{"compound": "FrNa2AsSe4", "space_group": "No. 121", "method": "LDA", "lowest Γ-point phonon frequency excluding acoustic modes (imaginary reported as negative) [cm-1]": 20.75}
{"compound": "Ti2VSi3", "space_group": "Amm2", "method": "HSE", "lowest Γ-point phonon frequency excluding acoustic modes (imaginary reported as negative) [cm-1]": 172.4}
{"compound": "Hg3SbI3", "space_group": "No. 6", "method": "PET-OMAD-S (machine-learned potential)", "lowest Γ-point phonon frequency excluding acoustic modes (imaginary reported as negative) [cm-1]": 15.57}
{"compound": "TaNiSi", "space_group": "No. 216", "system": "under biaxial strain of +2% in the (001) plane", "method": "r²SCAN", "lowest Γ-point phonon frequency excluding acoustic modes (imaginary reported as negative) [cm-1]": 222.0, "e-ph resistivity at 300 K (I ∥ ab) [uOhm cm]": 72.23, "ρc (phonon-limited, 300 K) [uOhm cm]": 65.59, "electron-phonon mass enhancement parameter λ": 1.134, "electronic mean free path ℓ at 300 K [nm]": 1.540}
{"compound": "Li2SrTiO4", "space_group": "No. 121", "method": "LDA+U", "lowest Γ-point phonon frequency excluding acoustic modes (imaginary reported as negative) [cm-1]": 196.5}
{"compound": "CdTlPSe", "space_group": "No. 160", "method": "PET-MAD-S 1.6 (machine-learned potential)", "lowest Γ-point phonon frequency excluding acoustic modes (imaginary reported as negative) [cm-1]": 31.90}
{"compound": "ScPdNi4", "space_group": "F-43m", "system": "+1.5% uniaxial strain along [110]", "method": "GGA-PBEsol", "lowest Γ-point phonon frequency excluding acoustic modes (imaginary reported as negative) [cm-1]": 120.1}
{"compound": "BeCu4S4Te", "space_group": "No. 160", "method": "PET-OMAD-S (machine-learned potential)", "lowest Γ-point phonon frequency excluding acoustic modes (imaginary reported as negative) [cm-1]": 38.28}